First-principles data

| Crystal | Symmetry | Functional | Remark | Energy relative to the composition-weighted average of Sc2S3 and Sc2Se3 in their Fddd forms [meV atom⁻¹] |
|---|---|---|---|---|
| Sc2SeS2 | Fdd2, #43 | DFT (LDA) | doubtful: it includes the strain energy of another functional's geometry | 6.551 |
| Sc4Se5S | Fdd2, #43 | DFT-HSE06 | doubtful: it includes the strain energy of another functional's geometry | 3.038 |